Compound & Space group & Case & Theory & Remark & Result \\
\hline
CuCN & P6mm & on the lattice of AuCN & rev-vdW-DF2 & - & hole mass (harmonic mean over directions) 2.648 m_e; median energy of the optical transitions 4.543 eV \\
PbHfS$_3$ & R3c & - & GLLB-SC & - & hole mass (harmonic mean over directions) 0.766 m_e \\
K3In2Br5 & I4/mmm & -3.6% biaxial strain in the (100) plane, other dimensions held & PBEsol & - & hole mass (harmonic mean over directions) 0.330 m_e; energy relative to the unstrained cell 13.20 meV/atom; mean in-plane stress, positive in tension -1.797 GPa \\
InNbO4 & P2/c & +0.8% uniaxial strain along [100] & r2SCAN & - & hole mass (harmonic mean over directions) 1.954 m_e; energy relative to the unstrained cell 0.316 meV/atom; uniaxial stress, positive in tension 1.187 GPa \\
NaAlTiSe$_4$ & I$\bar{4}$ & - & PBEsol & doubtful & hole mass (harmonic mean over directions) 1.471 m_e \\
Bi$_3$SbS$_3$ & P2$_1$/m & +2% biaxial strain in the (100) plane, other dimensions held & r2SCAN & - & hole mass (harmonic mean over directions) 0.384 m_e; energy relative to the unstrained cell 4.826 meV/atom; mean in-plane stress, positive in tension 1.161 GPa \\
I$_2$Br & C2 & -0.5% uniaxial strain along [100] & SOGGA & doubtful & hole mass (harmonic mean over directions) 0.965 m_e \\
MgSnH$_6$ & R$\bar{3}$ & - & r2SCAN & - & hole mass (harmonic mean over directions) 1.723 m_e; shear modulus (Hill average) 25.54 GPa; Young's modulus (Hill average) 55.64 GPa; elastic constant C11 49.05 GPa; elastic constant C12 -5.52 GPa \\